Formula & System & Theory & Remark & Fermi level, counted upwards from the conduction band minimum, at which the ion takes two electrons and parts into a neutral O vacancy and a distant ion (charge +1) [eV] \\
\hline
Cl on O's site in amorphous InGaZnO4 & at an O site originally bonded to Ga at 1.82 Å, In at 2.10 Å, In at 2.11 Å & DD-PBE0 & a learned potential made the glass; not checked against measurements; one site in one model & 0.37 \\